Calculated properties

Crystal & Symmetry & System & Functional & Atomic volume [Å^3/atom] \\
\hline
Ti$_5$Se$_4$ (titanium selenide) & I4/m, No. 87 & - & DFT (r2SCAN) & 18 \\
Co-Ni-Cu compound Co$_3$Ni$_2$Cu$_2$ & R3m, No. 160 & at 6 GPa & DFT (r2SCAN) & 11 \\
W-Ni compound WNi$_2$ & Cmcm, No. 63 & +2% (001) biaxial strain & MACE-MPA-0 (machine-learned potential) & 13 \\
V-Fe-Co-Zn compound V$_8$FeCoZn$_2$ & I4/mmm, No. 139 & - & PET-OMat-S (machine-learned potential) & 13 \\